{"compound": "tetragonal BaTiO3", "space_group": "#99", "system": "-1% uniaxial strain along [100]", "method": "rigid-ion Morse (force field)", "remark": "doubtful", "lowest Γ-point phonon frequency excluding acoustic modes (imaginary reported as negative) [cm-1]": 192.3}
{"compound": "CoZn", "space_group": "#187", "method": "PBEsol", "lowest Γ-point phonon frequency excluding acoustic modes (imaginary reported as negative) [cm-1]": 134.7}
{"compound": "rutile PbO2", "method": "r²SCAN", "lowest Γ-point phonon frequency excluding acoustic modes (imaginary reported as negative) [cm-1]": 43.87}
{"compound": "TaP", "space_group": "#109", "method": "PET-OMAD-S (machine-learned potential)", "lowest Γ-point phonon frequency excluding acoustic modes (imaginary reported as negative) [cm-1]": 134.7}
{"compound": "InGaPAs", "space_group": "#156", "system": "at 2 GPa", "method": "PBEsol", "lowest Γ-point phonon frequency excluding acoustic modes (imaginary reported as negative) [cm-1]": 43.70}
{"compound": "K2NiO2", "space_group": "I4/mmm", "system": "-3.6% biaxial strain in the (001) plane", "method": "SevenNet-l3i5 (machine-learned potential)", "lowest Γ-point phonon frequency excluding acoustic modes (imaginary reported as negative) [cm-1]": 95.25}
{"compound": "B2 IrAl", "space_group": "#221", "system": "-3% uniaxial strain along [111], other dimensions held", "method": "MACE-MPA-0 (machine-learned potential)", "lowest Γ-point phonon frequency excluding acoustic modes (imaginary reported as negative) [cm-1]": 268.9}
{"compound": "CuNbO3", "space_group": "R-3", "method": "MACE-MPA-0+D3(BJ) (machine-learned potential)", "lowest Γ-point phonon frequency excluding acoustic modes (imaginary reported as negative) [cm-1]": 72.95}